DFT results

We ran DFT (r2SCAN) on orthorhombic La₂NiO₄ [Cmce] and found that its bulk modulus is 141 GPa.